Simulation summary

Cs3RbAu6S5 (space group P31m) | r2SCAN+rVV10 | computed minimum direct energy gap 2.49 eV | computed energy gap including spin-orbit interaction 2.36 eV
CoSeO4·5H2O (space group P-1, no. 2) | DFT-HSE06 | computed minimum direct energy gap 4.52 eV
PbSe2 (space group Pa-3, no. 205) | DFT-HSE06 | computed minimum direct energy gap 1.22 eV | computed energy gap including spin-orbit interaction 0.32 eV | computed minimum direct band gap with spin-orbit coupling 0.32 eV
CrTiVO6 (space group P4_2nm, no. 102) | DFT-HSE06 | computed minimum direct energy gap 1.93 eV
C13H9N2O3ReS (space group P-1, no. 2) | DFT-HSE06 | computed minimum direct energy gap 2.48 eV | computed energy gap including spin-orbit interaction 2.45 eV | computed minimum direct band gap with spin-orbit coupling 2.46 eV
Co2VS3 (space group P2_1/m, no. 11) | DFT-HSE06 | computed minimum direct energy gap 0.98 eV
KBaFe2Br8 (space group P1, no. 1) | DFT-HSE06 | computed minimum direct energy gap 2.58 eV
Cr(SeO3)F (space group P-1, no. 2) | DFT-HSE06 | computed minimum direct energy gap 4.20 eV
NaGe3SbTe5 (space group R3m, no. 160) | DFT-HSE06 | computed minimum direct energy gap 1.22 eV | computed energy gap including spin-orbit interaction 0.78 eV | computed minimum direct band gap with spin-orbit coupling 0.92 eV
OsO4 (space group I-42m, no. 121) | DFT-HSE06 | computed minimum direct energy gap 4.77 eV | computed energy gap including spin-orbit interaction 4.50 eV | computed minimum direct band gap with spin-orbit coupling 4.69 eV
Li3NdPm2Te6 (space group C2/m, no. 12) | DFT-HSE06 (remark: 4f levels left out) | computed minimum direct energy gap 2.03 eV | computed energy gap including spin-orbit interaction 1.09 eV | computed minimum direct band gap with spin-orbit coupling 1.97 eV
Li6Ir2O7 (space group P-1, no. 2) | DFT-HSE06 | computed minimum direct energy gap 1.45 eV | computed energy gap including spin-orbit interaction 1.23 eV | computed minimum direct band gap with spin-orbit coupling 1.25 eV
C12H12ClNO2S3 (space group P-1, no. 2) | DFT-HSE06 | computed minimum direct energy gap 2.71 eV | computed energy gap including spin-orbit interaction 2.48 eV
Li6WO6 (space group R-3, no. 148) | DFT-HSE06 | computed minimum direct energy gap 5.03 eV | computed energy gap including spin-orbit interaction 4.89 eV | computed minimum direct band gap with spin-orbit coupling 4.96 eV
ScGeMoO6 (space group P4_2nm, no. 102) | DFT-HSE06 | computed minimum direct energy gap 2.40 eV
Zn2GeF8 (space group C2/m, no. 12) | DFT-r2SCAN | computed minimum direct energy gap 5.07 eV
LiUO2(PO4) (space group P-1) | DFT-HSE06 | computed minimum direct energy gap 4.27 eV | computed energy gap including spin-orbit interaction 4.02 eV | computed minimum direct band gap with spin-orbit coupling 4.04 eV
CdGaBrCl4 (space group C2/m, no. 12) | DFT-HSE06 | computed minimum direct energy gap 4.35 eV | computed energy gap including spin-orbit interaction 4.25 eV
Cs3Pb2SnCl9 (space group P-3m1, no. 164) | DFT-HSE06 | computed minimum direct energy gap 2.09 eV | computed energy gap including spin-orbit interaction 1.07 eV | computed minimum direct band gap with spin-orbit coupling 1.07 eV
GdHfF7 (space group P2_1, no. 4) | DFT-HSE06 | computed minimum direct energy gap 9.20 eV | computed energy gap including spin-orbit interaction 8.90 eV
Cs3Ge2BO7 (space group C2/c) | DFT-HSE06 | computed minimum direct energy gap 5.60 eV | computed energy gap including spin-orbit interaction 5.57 eV
LiCuPdO4 (space group Imma, no. 74) | DFT-HSE06 | computed minimum direct energy gap 2.52 eV
Sr2MgMoN4 (space group Pmmn, no. 59) | DFT-r2SCAN | computed minimum direct energy gap 2.02 eV
Li2BaMg(PO4)2 (space group P-3) | DFT-HSE06 | computed minimum direct energy gap 7.94 eV | computed energy gap including spin-orbit interaction 7.86 eV